Simulation summary

Calculations on tetragonal LuWO<sub>4</sub>Cl [#129] with r2SCAN meta-GGA yield a net magnetic moment μ of 0.00 μB/atom.
With a learned potential, on slabs that it relaxed and DFT didn't, we obtain for Zn3Al2Ge3As8 [I-43m] a mean surface energy γ of the equilibrium morphology (slabs relaxed by ML force field, not by DFT) of 0.88 J m⁻², a Wulff area fraction of the main facet family from slabs relaxed with a machine-learning potential but not with DFT of 55 %, a flatness of the equilibrium crystal shape from slabs relaxed with a machine-learning potential rather than DFT of 1, a Wulff shape elongation (MLIP-relaxed slabs, no DFT relaxation) of 1 and a sphericity of the equilibrium crystal shape from slabs relaxed with a machine-learning potential rather than DFT of 0.96.
With r2SCAN meta-GGA, we obtain for monoclinic Ba<sub>2</sub>Al<sub>8</sub>S<sub>13</sub> [#6] a mass per unit volume of 2.81 g/cm3, an energy relative to competing phases of 44 meV/atom and a cohesive energy of the solid of 4.56 eV/atom.
Calculations on tetragonal Mg<sub>12</sub>Zn<sub>3</sub>NbTe<sub>16</sub> [#121] with r2SCAN+rVV10 yield an average volume per atom of 32.4 Å3/atom.
With r2SCAN meta-GGA, we obtain for Be4TeSe3 [I-42m] an average volume per atom of 18.5 Å3/atom.
Calculations on tetragonal TiCuAg<sub>2</sub> [#129] with r2SCAN meta-GGA yield a mass per unit volume of 8.61 g/cm3, an energy relative to competing phases of 55 meV/atom, a cohesive energy of the solid of 3.60 eV/atom and an electronic density of states at the Fermi level N(E<sub>F</sub>) of 0.35 per eV per atom.
Calculations on monoclinic AgC<sub>2</sub>O<sub>2</sub> [#14] with r2SCAN+rVV10 yield a formation enthalpy of -0.40 eV/atom.
Calculations on Ti2Tc2O11 [R-3m] with HSE06 hybrid DFT yield a computed minimum direct band gap of 3.21 eV and a computed band gap with SOC of 3.21 eV.
With r2SCAN meta-GGA, we obtain for hexagonal La<sub>3</sub>VO<sub>7</sub> [#173] a mass per unit volume of 5.85 g/cm3, an energy relative to competing phases of 18 meV/atom and a cohesive energy of the solid of 6.75 eV/atom.
Calculations on triclinic (H<sub>3</sub>O)PbFe<sub>5</sub>(HSO<sub>4</sub>)<sub>6</sub>(SO<sub>4</sub>)<sub>6</sub> [#1] with r2SCAN+U+rVV10 yield a mass per unit volume of 3.06 g/cm3 and an energy relative to competing phases of 13 meV/atom.
With r2SCAN+rVV10, we obtain for rhombohedral CsLa<sub>2</sub>YTe<sub>4</sub>(0001) surface [#166] a specific surface energy of 0.44 J m⁻².
With HSE06 hybrid DFT, we obtain for Mg9Zn3GeSe13 [R3] a computed bandgap energy of 2.21 eV.
With r2SCAN meta-GGA, we obtain for monoclinic Pm<sub>2</sub>Zr<sub>2</sub>O<sub>7</sub>(010) surface [#4] a specific surface energy of 1.17 J m⁻².
Calculations on rhombohedral ordered TiSe<sub>1.5</sub>S<sub>0.5</sub>(01-12) surface [#166] with r2SCAN meta-GGA (remark: on the TiSeS side of (01−12), O next to Ti, H to S and Ti) yield a DFT-r2SCAN reaction barrier for H<sub>2</sub>O dissociation from the adsorbed molecular precursor of 0.74 eV and an E<sub>TS</sub>(H<sub>2</sub>O dissociation, r²SCAN) of -0.01 eV.
With r2SCAN+rVV10, we obtain for Rh4In3Bi [Im-3m] a largest atomic magnetic moment of 0.25 μB, a magnetic polarization J of 0.09 T, an abs(P(E<sub>F</sub>)) of 18 % and a magnetic energy difference ΔE = E<sub>other</sub> − E<sub>FM</sub> (lowest-energy other order) of 5 meV per magnetic atom.
Calculations on trigonal cuprous selenide [#164] with GGA-PBEsol yield a net magnetic moment μ of 0.00 μB/atom.